Task: estimate the HSE06 ΔSCF on r2SCAN+rVV10 geometries result for a surface Ge atom (bonded to H and 3 Ge; 0.4 Å below the adsorbate-free surface's top heavy atom) beside reacted HBr (split into Br (on Ge) and H (on Ge)) on bare (100)-oriented germanium surface with asymmetric dimers in a primitive (2×2) pattern (adsorbed at a surface density of 0.78 × 10¹⁴ per cm²) (remark: its lab check passed, but had no case like this; a 3p hole stands in for the 3d one; other products may be lower).
Answer: E_B(Ge 3d5/2) (adsorbate-free surface E_vac = 0, calibrated to one experimental line) 34.04 eV and ΔBE(Ge 3d5/2) vs. the substrate peak 0.21 eV

Q: What does PBEsol ΔSCF on r2SCAN+rVV10 geometries give for a surface Ge atom (bonded to H and 2 Ge, and to N of the adsorbate; level with the adsorbate-free surface's top heavy atom) beside reacted NF3 (split into F2N (on Ge) and F (on Si)) on Si0.5Ge0.5(100)-(2×1), with one H on each dimer atom (coverage 0.82 per nm²) (remark: one random arrangement of the alloy; a 3p hole stands in for the 3d one; other products may be lower)?
A: The E_B(Ge 3d5/2) (adsorbate-free surface E_vac = 0, calibrated to one experimental line) is 34.24 eV and the ΔBE(Ge 3d5/2) vs. the substrate peak is 0.56 eV.